Computed values

* tetragonal Au3CuSr2Ge4 in P-4m2: r2SCAN absorptive part of the interband relative permittivity at 0.5 eV 75, absorptive part of the interband relative permittivity at 0.75 eV 35, absorptive part of the interband relative permittivity at 1 eV 25, absorptive part of the interband relative permittivity at 1.25 eV 22, absorptive part of the interband relative permittivity at 1.5 eV 14, absorptive part of the interband relative permittivity at 2 eV 8.8
* hexagonal Zn3RuSc2 in P63/mmc: r2SCAN absorptive part of the interband relative permittivity at 3 eV 14, absorptive part of the interband relative permittivity at 5 eV 7.1
* trigonal Pd9Ba3SbP2 in P-3m1: r2SCAN absorptive part of the interband relative permittivity at 3 eV 10, absorptive part of the interband relative permittivity at 5 eV 5.4
* V12RhSi3 in Pmmm: r2SCAN absorptive part of the interband relative permittivity at 3 eV 20, absorptive part of the interband relative permittivity at 5 eV 9.8